Simulation summary

sodium aluminum telluride NaAlTe2 (C2)
functional: r2SCAN
average volume per atom: 46.0 A^3/atom

Ti2WPd (P4/mmm)
functional: PBEsol
ρ(300 K): 18.0 uOhm cm

Nb3Mo3RuCu (Pmm2)
functional: PBEsol
remark: without LO-TO splitting
highest-frequency Γ mode without LO–TO splitting: 310 cm⁻¹

Y3PtAl3Sn2 (P-62m)
functional: HSE06
average DOS within approximately ±0.2 eV of the Fermi level: 0.402 states/eV per atom